DFT results

single quintuple layer of AlInSe$_3$ in the α-In$_2$Se$_3$ type with Se-Al-Se-In-Se atomic sheets from the bottom, reversed form, fourfold metal above, in the cell of the polar form with fourfold metal below
functional: DFT (LDA)
remark: not checked against measurements
VBM relative to the vacuum level above: -5.409 eV
E$_{CBM}$ − E$_{vac}$ (top side): -4.058 eV

a single Mn adatom at an A step (with a square microfacet) of Ag(111)
functional: r2SCAN+rVV10
remark: this method missed its lab check on metal adatoms; the adatom is metastable, as it's lower once it enters or rearranges the surface
energy change on adsorbing a free atom at the step's foot (negative if bound): -2.749 eV